Computed values

dimolybdenum trioxide [Pbcn, No. 60] by r2SCAN+U -> bulk modulus K 201 GPa
Al2BeThYSi3 [P3m1, No. 156] by LDA -> bulk modulus K 102 GPa
In6Pd7IrMgLi9 [P2, No. 3] by r2SCAN+rVV10 -> bulk modulus K 88 GPa
PtScP [P-62m, No. 189] by r2SCAN -> bulk modulus K 152 GPa
Mo2KO4 [P-1, No. 2] by r2SCAN -> bulk modulus K 98 GPa
Ga2Nb5C4 [P63/mmc, No. 194] by PBEsol -> bulk modulus K 210 GPa
Sn3Ti4CaO12 [I4mm, No. 107] by r2SCAN -> bulk modulus K 85 GPa
PdBi2 [I4/mmm] by r2SCAN+rVV10 -> bulk modulus K 62 GPa